Computed values

Sc2O3 in the amorphous state, one triplet O2 molecule
functional: rev-vdW-DF2 on r2SCAN+rVV10 geometries
remark: not checked against measurements; a learned potential made the glass; the search can miss sites where the gas takes an electron or reacts; in some cells the gas is partly an ion, which semilocal DFT favours, or some of the gas's spin passes to the glass
solution energy at the lowest site (from the free gas, negative if bound, median over 5 cells): 1.33 eV

amorphous WO3, one N2 molecule
functional: r2SCAN+rVV10
remark: not checked against measurements; a learned potential made the glass; its cells are open ones, with large voids; in some cells counted from a lower form of the glass
solution energy at the lowest site (from the free gas, negative if bound, median over 3 cells): -0.33 eV
solution energy at the lowest site with zero-point energy (from the free gas, negative if bound, median over 3 cells): -0.30 eV